Simulation summary

When Si-terminated PtSi(011) with one Pt atom 1.0 Å below the surface replaced by Ti (shortest axis b, longest axis c) is calculated with rev-vdW-DF2, the signed vertical distance of Ti above the clean slab's top atoms is -0.54 Å, the Ti displacement from the ideal lattice site is 0.44 Å, the shortest Ti–Si distance is 2.48 Å, the shortest Ti–Pt distance is 2.81 Å, the Bader charge of the titanium atom is 1.22 e and the max. host atom displacement is 0.21 Å.
We ran rev-vdW-DF2 on one Ti atom filling a single Ni vacancy 0.1 Å beneath the Ni/Si-terminated (010) facet of NiSi (lattice parameters b < a < c, Ti moves off the lattice site on relaxation) and found that its signed vertical distance of Ti above the clean slab's top atoms is 0.42 Å, its Ti displacement from the ideal lattice site is 0.88 Å, its shortest Ti–Si distance is 2.48 Å, its shortest Ti–Ni distance is 2.62 Å, its Bader charge of the titanium atom is 1.16 e and its max. host atom displacement is 0.23 Å.
When Ti_W in W(100) (site depth 1.5 Å) is calculated with rev-vdW-DF2, the signed vertical distance of Ti above the clean slab's top atoms is -1.51 Å, the Ti displacement from the ideal lattice site is 0.03 Å, the shortest Ti–W distance is 2.49 Å, the Bader charge of the titanium atom is 1.04 e and the max. host atom displacement is 0.04 Å.
When the Ti_W defect 5.1 Å beneath the Si-terminated surface of tetragonal WSi<sub>2</sub>(112) is calculated with rev-vdW-DF2, the signed vertical distance of Ti above the clean slab's top atoms is -5.10 Å, the Ti displacement from the ideal lattice site is 0.01 Å, the shortest Ti–Si distance is 2.59 Å, the Bader charge of the titanium atom is 1.09 e and the max. host atom displacement is 0.14 Å.
We ran rev-vdW-DF2 on the Ti_Sc defect 2.6 Å beneath the Al/Sc-terminated (111) surface of Al<sub>3</sub>Sc and found that its signed vertical distance of Ti above the clean slab's top atoms is -2.71 Å, its Ti displacement from the ideal lattice site is 0.12 Å, its shortest Ti–Al distance is 2.76 Å, its Bader charge of the titanium atom is 0.80 e and its max. host atom displacement is 0.09 Å.
We ran rev-vdW-DF2 on Ti in place of one Ta atom 2.2 Å below the Ta(110) surface and found that its signed vertical distance of Ti above the clean slab's top atoms is -2.22 Å, its Ti displacement from the ideal lattice site is 0.02 Å, its shortest Ti–Ta distance is 2.77 Å, its Bader charge of the titanium atom is 0.93 e and its max. host atom displacement is 0.05 Å.
We ran rev-vdW-DF2 on Ti_Pd in Pd(111) (site depth 2.3 Å) and found that its signed vertical distance of Ti above the clean slab's top atoms is -2.18 Å, its Ti displacement from the ideal lattice site is 0.09 Å, its shortest Ti–Pd distance is 2.67 Å, its Bader charge of the titanium atom is 1.50 e and its max. host atom displacement is 0.04 Å.
When one Ti atom filling a single Al vacancy 2.2 Å beneath the Al/Ir-terminated (110) facet of IrAl is calculated with rev-vdW-DF2, the signed vertical distance of Ti above the clean slab's top atoms is -2.15 Å, the Ti displacement from the ideal lattice site is 0.09 Å, the shortest Ti–Ir distance is 2.49 Å, the shortest Ti–Al distance is 2.98 Å, the Bader charge of the titanium atom is 1.46 e and the max. host atom displacement is 0.07 Å.